At the LDA level, AgRhSr<sub>2</sub>N in P4/mmm, #123 shows a volume of 21 A^3/atom.
According to HSE06, the (001) surface of FePt2 in I41/amd (11.5 Å film) (remark: doubtful: it includes the strain energy of another functional's geometry) has a specific surface energy of 2.2 J m-2.
According to WC, Ti2C in Fd-3m has a DOS within ~0.4 eV of E<sub>F</sub> of 0.540 states/eV per atom.
At the PBEsol level, the Ga<sub>2</sub>AgLa<sub>8</sub>(100) surface in C2/m, #12 (thickness t = 18.1 Å) shows a WF of 3.0 eV.
At the HSE06 level, the CaSr<sub>4</sub>O<sub>5</sub>(001) surface in I4/m, #87 (thickness t = 10.1 Å) shows a calculated E<sub>g</sub>^dir of 3.601 eV.
At the HSE06 level, the WV<sub>2</sub>(10-10) surface in P6<sub>3</sub>/mmc, #194 (thickness t = 4.2 Å) (remark: doubtful: it includes the strain energy of another functional's geometry) shows a specific surface energy of 3.4 J m-2.
At the DD-PBE0 level, S substituting for O (4-fold site) in Bi3InO6 in R-3 (1 in 24) shows a calculated widest gap in the density of states around E<sub>F</sub> of 3.344 eV and a calculated energy of the lowest unoccupied state relative to the highest occupied state of 3.344 eV.
At the N12 level, neutral In<sub>Rh</sub> in InPdRhY in F-43m, #216 (32-site supercell) shows a DOS within ~0.4 eV of E<sub>F</sub> of 0.570 states/eV per atom.
At the r²SCAN level, Mn<sub>Mo</sub> in Al<sub>5</sub>Mo in P6<sub>3</sub>22, #182 (Mn doping level: 12.5%) shows a DOS within ~0.4 eV of E<sub>F</sub> of 0.208 states/eV per atom.
According to LDA, the SnPb<sub>4</sub>Se<sub>4</sub>Te(010) surface in Cm, #8 (thickness t = 8.7 Å) (remark: doubtful: it includes the strain energy of another functional's geometry) has a specific surface energy of 0.4 J m-2.
According to LDA, the MnMg<sub>2</sub>Se<sub>3</sub>(100) surface in Imm2, #44 (thickness t = 4.2 Å) (remark: not the ground state; doubtful: it includes the strain energy of another functional's geometry) has a specific surface energy of 0.5 J m-2.
At the r²SCAN level, YGa3Al2 in P-3m1 shows a ΔE<sub>f</sub> of -0.3 eV atom⁻¹.
At the r²SCAN level, neutral V<sub>Au</sub> (4-fold site) in SnZn<sub>4</sub>Au<sub>3</sub>Sr<sub>2</sub> in P-4m2, #115 (30-site supercell) shows an average outward displacement of the defect's nearest neighbors of 0.035 angstrom and a max. displacement of host atoms of 0.159 angstrom.
According to vdW-DF2, Ag<sub>Zn</sub> in rock salt ZnO in Fm-3m, #225 (1/16 substitution) (remark: doubtful: it includes the strain energy of another functional's geometry) has a substitutional energy of 3.1 eV.
At the HSE06 level, the (110) surface of Au4Ag4Sn in I4/mmm (6.3 Å film) shows a calculated bandgap energy of 0.0 eV.
At the r²SCAN level, stannite CdCu<sub>2</sub>GeS<sub>4</sub> shows an effective mass of electrons of 0.14 m_e.